(213̄0) 180° domain wall in wurtzite Al₀.₈₃₃Sc₀.₁₆₇N, IDB* inversion domain boundary, kinks every 2½ unit cells, wall step by motion of these kinks, one realization of random disorder on 216 sites by r²SCAN+rVV10 => mean bond length of Al (inside a domain) 1.901 Å, mean bond length of Sc (inside a domain) 2.057 Å, mean bond length of Al (at the wall) 1.896 Å, mean bond length of Sc (at the wall) 2.054 Å
(101̄0) 180° domain wall in wurtzite Al₀.₉₅₄La₀.₀₄₆N, IDB* boundary (zigzag), random-alloy model with 216 sites, one configuration only by r²SCAN+rVV10 => mean bond length of Al (inside a domain) 1.899 Å, mean bond length of La (inside a domain) 2.297 Å, mean bond length of Al (at the wall) 1.894 Å, mean bond length of La (at the wall) 2.372 Å
(101̄0) 180° domain wall in wurtzite Al₀.₈₃₃Mg₀.₀₈₃Ti₀.₀₈₃N, IDB* boundary (zigzag), random-alloy model with 216 sites, one configuration only by r²SCAN+rVV10 => mean bond length of Al (inside a domain) 1.895 Å, mean bond length of Mg (inside a domain) 2.041 Å, mean bond length of Ti (inside a domain) 1.924 Å, mean bond length of Al (at the wall) 1.889 Å, mean bond length of Mg (at the wall) 2.045 Å, mean bond length of Ti (at the wall) 1.924 Å
Al-doped rutile TiO₂ with 2 Al replacing Ti and 1 O vacancy per 16 formula units, lowest arrangement found, (101) film strained 50% of the way to the lattice of SnO2, space group P1 by r²SCAN+rVV10 (remark: not checked against measurements; the rutile cell can't hold a distortion that may lower it; for one orientation of the dopants) => mean bond length of Al 1.916 Å, shortest bond of Al 1.855 Å, effective coordination number of Al 5.9, largest displacement of Al from its ideal site 0.08 Å, mean bond length of Ti 1.941 Å, shortest bond of Ti 1.737 Å
La/Al co-doped SrTiO₃ perovskite (1 La replacing Sr and 1 Al replacing Ti per 4 f.u.), lowest-energy arrangement considered, -1% biaxial epitaxial strain, (001) film, SG P2 by r²SCAN+rVV10 (remark: not checked against measurements; for one orientation of the dopants) => mean bond length of Al 1.910 Å, shortest bond of Al 1.893 Å, effective coordination number of Al 6, largest displacement of Al from its ideal site 0.00 Å, largest displacement of O from its ideal site 0.34 Å
rutile TiO2 with 2 Al for Ti and 1 O vacancy in 8 formula units, lowest arrangement found, (110) film at +2% biaxial strain, space group Cm by r²SCAN+rVV10 (remark: not checked against measurements) => mean bond length of Al 1.891 Å, shortest bond of Al 1.791 Å, effective coordination number of Al 5.4, largest displacement of Al from its ideal site 0.30 Å, mean bond length of Ti 1.940 Å, shortest bond of Ti 1.763 Å
the 180° domain wall on (10-10) in wurtzite Al0.926Mg0.037Zr0.037N, the zigzag inversion boundary IDB*, one random arrangement of 216 sites by r²SCAN+rVV10 => mean bond length of Al (inside a domain) 1.894 Å, mean bond length of Mg (inside a domain) 2.036 Å, mean bond length of Zr (inside a domain) 2.047 Å, mean bond length of Al (at the wall) 1.889 Å, mean bond length of Mg (at the wall) 2.043 Å, mean bond length of Zr (at the wall) 2.047 Å
coherent, periodic (001) multilayer of perovskite-phase SrTiO₃ and LaAlO₃, alternating 1 and 1 cation layers, stress-free, space group P4bm by r²SCAN+rVV10 (remark: not checked against measurements) => mean bond length of Al 1.916 Å, shortest bond of Al 1.908 Å, effective coordination number of Al 6, largest displacement of Al from its ideal site 0.02 Å, largest displacement of O from its ideal site 0.35 Å